Simulation summary

* CuGa2AsS2 (I-4m2): PET-MAD-S 1.6+D3(BJ) (machine-learned potential) lowest optical phonon at the zone centre (negative if imaginary) 71.84 cm⁻¹
* Mn2GeSiAs4 (I-4): BLYP (remark: not the ground state) net moment 1.2 μB/atom
* WZ gallium arsenide, -1.5% (11-20) biaxial strain, out-of-plane dimension fixed: PBEsol energy relative to the unstrained cell 6.085 meV/atom, mean in-plane stress, positive in tension -2.761 GPa
* PtBiTe (Pmn21), +2.4% uniaxial strain along [001], other dimensions held: MS2 theoretical band gap 0.0 eV; vs expt.: unstrained PtBiTe (pyrite type): band gap 0 eV (a metal, no gap)
* MgZnGeO4 (Imma): rigid-ion Morse (force field) bulk modulus 177 GPa
* YV2Ga2 (I4/mmm): LDA volume 17 Å³/atom
* rhombohedral Sb2Te3 (R-3m), +1.2% shear strain between [11-20] and [0001]: BEEF-vdW lowest optical phonon at the zone centre (negative if imaginary) 42.41 cm⁻¹
* TlRbSe (F-43m): DD-RSH-CAM theoretical band gap 2.3 eV
* In3Al2AsSb4 (R3m), under 3 GPa: PBEsol volume 29 Å³/atom
* ScHf2Pt3 (P4/mmm): HISS theoretical band gap 0.0 eV
* Zr2Pt2AlSb (I-42d): PBEsol shear modulus (Hill average) 65.38 GPa, Young's modulus (Hill average) 170.7 GPa, elastic constant C11 221.8 GPa, elastic constant C12 110.4 GPa, elastic constant C13 108.6 GPa
* KIrS2 (R3m): PBEsol theoretical band gap 1.1 eV
* CaRhSi (P4/nmm): HSE06 density of states within about 0.2 eV of the Fermi level 0.401 states/eV per atom
* C3BrN (P2_1/m): r²SCAN+D3(BJ) (remark: doubtful: it relaxed to a cell whose proportions differ from the given one's by over 8%) theoretical band gap 3.8 eV
* AtBr3 (Cmc21): DD-r²SCANH theoretical smallest direct gap 1.910 eV
* Hf3Ru2Cu (P4/mmm): r²SCAN density 13.17 g/cm³, mean distance to the nearest neighbour 2.792 Å, lattice constant a 3.212 Å, lattice constant c 9.790 Å, mean distance from the Cu site to its 8 nearest neighbours 2.803 Å
* CaCu4Tl (F-43m): r²SCAN density 8.771 g/cm³, mean distance to the nearest neighbour 2.696 Å, lattice constant a 7.228 Å, mean distance from the Tl site to its 16 nearest neighbours 3.029 Å
* WAl (P4/nmm): MS1 energy of formation -0.1 eV/atom
* GaAlAsSb (Pmc21), +1% biaxial strain in the (100) plane: HSE06 volume 26 Å³/atom
* TaTi2N3 (R32): LDA (VWN) density of states within about 0.2 eV of the Fermi level 0.761 states/eV per atom
* Mg2HgZn2O5 (R3m): HSE06 theoretical band gap 1.3 eV
* strontium thioaluminate (I422): PET-MAD-S 1.6+D3(BJ) (machine-learned potential) volume 23 Å³/atom
* NaBeP (P4/nmm): LDA bulk modulus 59 GPa
* arsenic triselenide (R-3m), +3.6% (0001) biaxial strain, out-of-plane dimension fixed: HSE06+D3 theoretical smallest direct gap 0.881 eV, energy relative to the unstrained cell 24.74 meV/atom, mean in-plane stress, positive in tension 4.536 GPa; vs expt.: unstrained As2Se3 (phase not stated): smallest direct gap 2.2 eV (single crystal, optical absorption and photoconduction)